formula; space group; functional; magnetic moment per atom [Bohr magnetons per atom]
Ba3Bi4Li4; Immm, no. 71; DFT-r2SCAN; 0.00
As3Te2; R-3m, no. 166; r2SCAN+rVV10; 0.00
FO4V2; Cc, no. 9; r2SCAN+U; 0.00
Ga2Si2O7; C2/m; DFT-r2SCAN; 0.00
BNTh; Cmcm, no. 63; DFT-r2SCAN; 0.00
Np2Ni3Si5; Ibam; DFT-r2SCAN; 0.00
Al2CTa3; P4_132, no. 213; DFT-r2SCAN; 0.00
Sr2Ge3O8; C2/m; DFT-HSE06; 0.00
InTa3; Pm-3n, no. 223; optB86b-vdW; 0.00
Ag2HgGeSeS3; Pmn21; r2SCAN+rVV10; 0.00
Al2GeTe; I-42d; HSE06+D3; 0.00
BaTe2O6; Cmcm; r2SCANh; 0.00